DFT results

| crystal | symmetry | system | functional | ionization energy [eV] |
|---|---|---|---|---|
| Sr2CaO3 | P-3m1 | (10-10) surface, 12.3 Å film | r2SCAN+D4 | 3.1 |
| (100) GaInNSb surface | Pmn21, No. 31 | 9.6-Å-thick slab | r2SCAN+SOC | 4.8 |
| lanthanum cobalt nitride (LaCoN3) | P-1, No. 2 | (100) facet, 4.0-Å-thick slab | PBEsol | 3.1 |
| (010) Al5As2P2Sb surface | Cm, No. 8 | 6.0-Å-thick slab | r2SCAN | 5.6 |
| (100) AlAsGaN surface | Pmn21, No. 31 | 8.7-Å-thick slab | HISS | 5.7 |
| MgAgCl3 | P-31m | (10-10) surface, 22.7 Å film | HSEsol | 8.3 |
| Ba2SeH2 | P-3m1 | (10-11) surface, 6.9 Å film | HSE06 | 4.1 |
| (11-20) CaINSr surface | R-3m, No. 166 | 9.6-Å-thick slab | HISS | 4.0 |